DFT results

According to r2SCAN+rVV10//rev-vdW-DF2, surface AlH(CH3)2 splitting into AlH(CH3) and CH3, all adsorbed, on Al/Ni-terminated NiAl(110) precovered with 3.7 C5H5 (Cp) per nm² (slab area 1.64 × 10⁻¹⁴ cm² per cell) (remark: the same calculation in rev-vdW-DF2 missed its lab check on clean surfaces' barriers; the layer rearranges into a higher form than its reference, and a lower one may exist; the barrier may be far too high, as the path may not begin at the reactant's lowest pose) has an activation energy from the adsorbed reactant of 0.37 eV.

At the RPBE//rev-vdW-DF2 level, the reaction N2H4* → 2 NH2* on Ru(10-15) precovered with 2.2 tmm per nm² (1.35 nm² cell, tmm: trimethylenemethane) (remark: the layer rearranges into a lower form than its reference; the layer has a lower arrangement that the search missed; counts from the reactant's rearranged layer; the search may have missed a lower arrangement of the layer) shows an activation energy from the adsorbed reactant of 0.47 eV.